Calculated properties

[r²SCAN+U+rVV10] MnAlI3 (R-3), (02-21) surface: valence band maximum below the vacuum level = 5.0 eV
[r2SCAN meta-GGA] TiTh₂O₆ (No. 15), (11-2) surface plane: valence band maximum below the vacuum level = 6.4 eV